First-principles data

Crystal & Symmetry & Theory & Remark & Density of electronic states g(E) within roughly 0.4 eV on either side of the Fermi level [states/eV per atom] \\
\hline
Th2Cu & I4/mcm & GGA-PBEsol & - & 1.137 \\
PtSn4 & Ccce & GGA-PBEsol & doubtful & 0.391 \\